LDA run on Rb2CdZn2S4 (C2/m), (010) surface, 3.9 Å film finished: ionization energy = 4.56 eV
HSE06 run on ordered In₀.₂₅Ga₀.₇₅Se₀.₇₅S₀.₂₅, atomically thin sheet finished: ionization energy = 6.41 eV
PBEsol run on GaSe, atomically thin sheet finished: ionization energy = 5.53 eV
GAM run on K₂TeBr₄I₂ (C2/m), (001) surface plane, 6.4 Å film finished: ionization energy = 5.89 eV
LDA run on RhBr₃ (C2/m), atomically thin sheet, 1 layer finished: ionization energy = 6.11 eV
r2SCAN run on CsPbBiCl₆ (P312), (11-20) surface plane, 3.7 Å film finished: ionization energy = 7.01 eV
revTPSS run on PoGa₂Se₄ (I4/m), (101) surface plane, 9.7 Å film finished: ionization energy = 5.60 eV
HLE17 run on Cs₃H₂F (I4/mmm), (100) surface plane, 4.3 Å film finished: ionization energy = 4.18 eV
r2SCAN+D3(BJ) run on Mg₂Ga₂S₅ (P-3m1), atomically thin sheet, 1 layer finished: ionization energy = 5.74 eV
PBEsol run on K2Ti2O5 (C2/m), (010) surface, 5.7 Å film finished: ionization energy = 5.43 eV
r2SCAN run on AgAlS₂ (Pna2₁), (010) surface plane, 7.9 Å film finished: ionization energy = 6.31 eV
HISS run on KTlCdSnTe₄ (I222), (010) surface plane, 16.8 Å film finished: ionization energy = 6.30 eV
HSE06+D3(BJ) run on ordered Sn₀.₆Ge₀.₄SSe (Cm), atomically thin sheet, 2 layers (remark: doubtful) finished: ionization energy = 6.14 eV
sX-LDA run on Al₃As₂Sb (Pmn2₁), (010) surface plane, 12.4 Å film finished: ionization energy = 5.53 eV
PBEsol run on Cs₂AuBr₇ (I4/mmm), (100) surface plane, 11.9 Å film finished: ionization energy = 6.15 eV
HSE03 run on GaTaO4 (C2/m), (100) surface, 18.0 Å film finished: ionization energy = 5.53 eV
r2SCAN run on Rb₂CuTaS₄ (Fddd), (100) surface plane, 5.5 Å film finished: ionization energy = 4.43 eV
PBEsol run on RbScS₂, (11-20)-cut slab, about 10 Å thick, with Cs for the outermost Rb finished: ionization energy = 4.01 eV
rVV10 run on ZrSnSe₄ (Cmc2₁), atomically thin sheet, 2 layers finished: ionization energy = 5.07 eV
HSE06 run on Hf3TiS5Se3, neutral Hf vacancy (site 2 of 3) in a sheet, 36-atom cell (remark: doubtful) finished: ionization energy = 6.29 eV
LDA run on ordered Hf₀.₈Zr₀.₂S₀.₈Se₁.₂ (Cm), atomically thin sheet, 1 layer finished: ionization energy = 5.96 eV
r2SCAN+rVV10 run on Na₂CrF₄ (P2₁/c), (010) surface plane, 18.7 Å film finished: ionization energy = 2.68 eV
PBEsol run on ordered Hg₀.₇₅Zn₀.₂₅Se (I-42m), (100) surface plane, 9.0 Å film finished: ionization energy = 5.89 eV
rVV10 run on ordered HfS₀.₂₅Se₁.₅Te₀.₂₅ (Cm), atomically thin sheet, 2 layers finished: ionization energy = 5.31 eV
rVV10 run on PtSSe (C2/m), atomically thin sheet, 4 layers finished: ionization energy = 5.34 eV
optB86b-vdW run on YbOBr (P4/nmm), atomically thin sheet, 2 layers (remark: 4f levels left out) finished: ionization energy = 7.28 eV
r2SCAN run on CuSbS2 (C2/c), (110) surface, 14.7 Å film finished: ionization energy = 4.72 eV; vs expt.: CuSbS2 (Pnma): ionisation energy 4.98 eV (thermally treated, after in vacuo surface cleaning, residual Na and oxide, XPS)
GAM run on Al5P2AsSb2 (R3m), (11-20) surface, 6.1 Å film finished: ionization energy = 4.95 eV
HISS run on HfW2O8 (P-3m1), sheet, 2 layers finished: ionization energy = 10.92 eV
WC run on SiN₂ (Pa-3), (001) surface plane, 6.7 Å film finished: ionization energy = 5.82 eV
LDA run on SrAuP (Cmc2₁), (100) surface plane, 12.0 Å film finished: ionization energy = 4.47 eV
r2SCAN+SOC run on ordered Cd₀.₂₅Zn₀.₇₅S₀.₅Te₀.₅ (P3m1), (11-20) surface plane, 6.2 Å film finished: ionization energy = 5.68 eV